{"compound": "BaScGa2O6", "space_group": "R-3, no. 148", "method": "MACE-MPA-0 (machine-learned potential)", "volume [Å³ per atom]": 16}